compound & space group & case & functional & remark & result \\
\hline
Zr4Al3 & P6/mmm & Zr vacancy & r2SCAN + transition-state theory with r2SCAN vibrations & this method missed its lab check on diffusion in compounds; a lower path may exist; uses lower magnetic states in which it wasn't relaxed & base-10 logarithm of the point-defect diffusivity (cm²/s) at 300 °C for migration within the basal plane -27.4 \\
orthorhombic Ba3Pt4Al4 & Cmcm & r2SCAN structure, axes b < a < c & hybrid DFT (HSE06) & - & average carrier speed at the Fermi level 4.58 ×10⁵ m/s \\